DFT results

Within DFT (r2SCAN), the (11-20) surface of TiAs (P63/mmc) (7.2 Å film) is found to have a density of states within about 0.4 eV of the Fermi level of 0.739 states/eV per atom.